When dissociative electron ionization of gaseous GaH3(NH3) to GaH3⁺ (as an ion–neutral complex), NH3 and 2 electrons is calculated with r²SCAN-D4//ωB97X-D3(BJ) (remark: not checked against measurements), the thermochemical threshold at 0 K is 11.04 eV. We ran ωB97M-V//ωB97X-D3(BJ) on the gas-phase dissociative electron attachment e⁻ + WO2H2 → WO2H + H⁻ (remark: not checked against measurements) and found that its thermochemical threshold at 0 K is 2.67 eV. When Cl⁻ formation from gaseous FeCl2(CO)3 by electron-induced ion-pair dissociation, leaving FeCl(CO)3⁺ is calculated with PBE0-D3(BJ)//ωB97X-D3(BJ) (remark: not checked against measurements; a ground state's spin is unsure), the thermochemical threshold at 0 K is 6.93 eV. When the gas-phase dissociative electron attachment e⁻ + WOCl3 → WCl3⁻ + O is calculated with CCSD(T)//ωB97X-D3(BJ) (remark: not checked against measurements; a large triples correction), the thermochemical threshold at 0 K is 5.21 eV. When the gas-phase EI fragmentation CuO2 + e⁻ → [CuO]⁺ + O + 2e⁻ is calculated with r²SCAN-D4//ωB97X-D3(BJ) (remark: not checked against measurements; the double hybrid and the other functionals disagree; a ground state's spin is unsure), the thermochemical threshold at 0 K is 12.68 eV. We ran CCSD(T)//ωB97X-D3(BJ) on the gas-phase dissociative ionization e⁻ + InFI2 → InFI⁺ + I + 2 e⁻ (remark: not checked against measurements) and found that its thermochemical threshold at 0 K is 10.58 eV. We ran ωB97M-V//ωB97X-D3(BJ) on the gas-phase dissociative electron attachment e⁻ + NbF4(NHMe) → NbF4⁻ + NHMe (remark: not checked against measurements) and found that its thermochemical threshold at 0 K is 1.58 eV. We ran r²SCAN-D4//ωB97X-D3(BJ) on the gas-phase dissociative ionization e⁻ + Si(NH2)(OMe) → Si(OMe) + NH2⁺ + 2 e⁻ (remark: not checked against measurements) and found that its thermochemical threshold at 0 K is 15.34 eV. When the gas-phase dissociative electron attachment e⁻ + BS → B⁻ + S is calculated with PBE0-D3(BJ)//ωB97X-D3(BJ) (remark: not checked against measurements), the thermochemical threshold at 0 K is 5.45 eV. When the gas-phase dissociative ionization e⁻ + SeMeCl → SeMe + Cl⁺ + 2 e⁻ is calculated with r²SCAN-D4//ωB97X-D3(BJ) (remark: not checked against measurements), the thermochemical threshold at 0 K is 15.67 eV. When Cl⁻ formation from gaseous GaFCl2 by electron-induced ion-pair dissociation, leaving GaFCl⁺ is calculated with B2GP-PLYP-D3(BJ)//ωB97X-D3(BJ) (remark: not checked against measurements), the thermochemical threshold at 0 K is 9.19 eV. We ran ωB97M-V//ωB97X-D3(BJ) on the gas-phase EI fragmentation pathway Bi(SiH3)3 + e⁻ → [Bi(SiH3)2]⁺ + SiH3 + 2e⁻ (remark: not checked against measurements) and found that its thermochemical threshold at 0 K is 9.77 eV. When the ionizing collision of an electron with a free NbOBr3 molecule producing NbBr3 + O⁺ + 2e is calculated with ωB97M-V//ωB97X-D3(BJ) (remark: not checked against measurements), the thermochemical threshold at 0 K is 21.06 eV. When the gas-phase dissociative ionization e⁻ + SiH2ClI → SiHClI⁺ + H + 2 e⁻ is calculated with ωB97M-V//ωB97X-D3(BJ) (remark: not checked against measurements), the thermochemical threshold at 0 K is 11.29 eV. When the gas-phase dissociative electron attachment e⁻ + CrOF3 → CrOF2⁻ + F is calculated with PBE0-D3(BJ)//ωB97X-D3(BJ) (remark: not checked against measurements; the double hybrid and the other functionals disagree), the thermochemical threshold at 0 K is 1.07 eV. When the gas-phase dissociative electron attachment e⁻ + HfH(NMe2)2 → Hf(NMe2)2 + H⁻ is calculated with B2GP-PLYP-D3(BJ)//ωB97X-D3(BJ) (remark: not checked against measurements), the thermochemical threshold at 0 K is 2.40 eV. We ran B2GP-PLYP-D3(BJ)//ωB97X-D3(BJ) on the gas-phase dissociative ionization e⁻ + ReO3(OH) → ReO3 + OH⁺ + 2 e⁻ (remark: not checked against measurements) and found that its thermochemical threshold at 0 K is 17.64 eV. When the gas-phase dissociative electron attachment e⁻ + NbF2 → NbF + F⁻ is calculated with B2GP-PLYP-D3(BJ)//ωB97X-D3(BJ) (remark: not checked against measurements), the thermochemical threshold at 0 K is 3.35 eV. When Cl⁻ formation from gaseous AgCl(PH3) by electron-induced ion-pair dissociation, leaving Ag(PH3)⁺ is calculated with B2GP-PLYP-D3(BJ)//ωB97X-D3(BJ) (remark: not checked against measurements), the thermochemical threshold at 0 K is 6.58 eV. We ran CCSD(T)//ωB97X-D3(BJ) on the gas-phase dissociative electron attachment e⁻ + AuMe(CNMe) → Au(CNMe)⁻ (as loosely held pieces) + CH3 (CNMe: methyl isocyanide) (remark: not checked against measurements) and found that its thermochemical threshold at 0 K is 1.59 eV. We ran ωB97M-V//ωB97X-D3(BJ) on the reaction ZrF(OH)(g) + e⁻ → ZrF(g) + OH⁻(g) (remark: not checked against measurements; a ground state's spin is unsure) and found that its thermochemical threshold at 0 K is 3.69 eV. We ran PBE0-D3(BJ)//ωB97X-D3(BJ) on the gas-phase dissociative ionization e⁻ + S(OH)(OEt) → S(OEt)⁺ + OH + 2 e⁻ (remark: not checked against measurements) and found that its thermochemical threshold at 0 K is 11.64 eV. We ran CCSD(T)//ωB97X-D3(BJ) on the gas-phase dissociative ionization e⁻ + ZnMeF → ZnMe⁺ + F + 2 e⁻ (remark: not checked against measurements) and found that its thermochemical threshold at 0 K is 12.87 eV. We ran ωB97M-V//ωB97X-D3(BJ) on the gas-phase dissociative ionization e⁻ + ZnMe(NHMe) → Zn(NHMe)⁺ + CH3 + 2 e⁻ (remark: not checked against measurements; a ground state's spin is unsure) and found that its thermochemical threshold at 0 K is 11.01 eV.